r²SCAN gives ordered Ta₀.₅Nb₂.₅Mo₃Al₂ in C2, #5 ((001) biaxial strain, ε = -1.2%) a strain energy of 6.773 meV/atom and an average in-plane stress (σxx + σyy)/2 (tensile > 0) of -5.377 GPa. GFN1-xTB (tight binding) gives AsBi₅Se₃Te₃ in P3m1, #156 ((0001) biaxial strain, ε = +2%) a strain energy of 4.265 meV/atom and an average in-plane stress (σxx + σyy)/2 (tensile > 0) of 1.239 GPa. PBE gives Ni6InAs in P4/mmm (+1.2% biaxial strain in the (100) plane) a strain energy of 1.837 meV/atom and an average in-plane stress (σxx + σyy)/2 (tensile > 0) of 2.056 GPa. LDA gives SSeSn in P3̄m1, #164 ((0001) biaxial strain, ε = -2.4%) a strain energy of 12.45 meV/atom and an average in-plane stress (σxx + σyy)/2 (tensile > 0) of -3.648 GPa.